DFT (PBEsol) predicts that Ti₃SiSe₈ (C2/m, #12) has a lattice constant a of 11.05 angstrom, a lattice constant b of 7.137 angstrom, a unit-cell edge length c of 6.266 angstrom, a mass density of 5.399 g cm⁻³, a ⟨dNN⟩ of 2.481 angstrom and a conventional unit-cell parameter β of 90.97 degrees.
r2SCAN meta-GGA predicts that NbWTi₂O₈ (Pm, #6) has a lattice constant a of 4.765 angstrom, a lattice constant b of 2.898 angstrom, a unit-cell edge length c of 9.522 angstrom, a mass density of 6.319 g cm⁻³, a ⟨dNN⟩ of 1.950 angstrom and a conventional unit-cell parameter β of 90.13 degrees.
PBE+U predicts that LiMn₅O₈ (R3m, #160) has a lattice constant a of 6.003 angstrom and a unit-cell edge length c of 15.03 angstrom.
DFT (PBE) predicts that Ge₃Si₃N₈ (Imm2, #44) (-4.5% uniaxial deformation along [100]) has a lattice constant a of 5.428 angstrom, a lattice constant b of 5.693 angstrom, a unit-cell edge length c of 8.201 angstrom, a mass density of 5.428 g cm⁻³, a ⟨dNN⟩ of 1.847 angstrom and a minimum first-shell distance around Ge of 1.840 angstrom.